Simulation summary

r²SCAN+U run on VCo₂F₆ [P4₂/mnm] finished: G = 34 GPa, E = 92 GPa
DFT-r2SCAN run on Sn3As2O [Cm] finished: G = 21 GPa, E = 54 GPa
r²SCAN+rVV10 run on CNS₂F₅ [P1̄] finished: G = 6 GPa, E = 16 GPa
r²SCAN+rVV10 run on Sr₈O₇ [Fm3̄m] finished: G = 52 GPa, E = 129 GPa
r²SCAN+rVV10 run on BiTlCs₂S₃ [P1̄] finished: G = 5 GPa, E = 14 GPa
DFT-r2SCAN run on CuIrNi₆ [Fm3̄m] finished: G = 101 GPa, E = 264 GPa
DFT-r2SCAN run on Ni₁₃La₃B₂ [P6/mmm] finished: G = 68 GPa, E = 178 GPa
DFT-r2SCAN run on AlZnCa₂ [Pmc2₁] finished: G = 19 GPa, E = 49 GPa
DFT-r2SCAN run on Mg₁₇YCa [R3m] finished: G = 27 GPa, E = 67 GPa
DFT-r2SCAN run on NaTi2Nb2N5 [C2/m] finished: G = 182 GPa, E = 445 GPa
DFT-r2SCAN run on In₅Ru₈Hf₅ [I4/m] finished: G = 70 GPa, E = 181 GPa
DFT-r2SCAN run on Rh₄Ca₃Ge₁₃ [Pm3̄n] finished: G = 49 GPa, E = 127 GPa
DFT-r2SCAN run on Sc₆SbSe₃ [P2₁/m] finished: G = 34 GPa, E = 87 GPa
r²SCAN+rVV10 run on Al₃SbBr₆ [P2₁] finished: G = 7 GPa, E = 18 GPa
DFT-r2SCAN run on alpha-quartz GeO₂ finished: G = 27 GPa, E = 67 GPa; vs experiment: GeO2 (amorphous, vitreous): Young's modulus 43.3 GPa (298 K); GeO2 (tetragonal, P42/mnm): shear modulus 150 GPa (isotropic average)
DFT-r2SCAN run on FeScP [Pnma] finished: G = 94 GPa, E = 227 GPa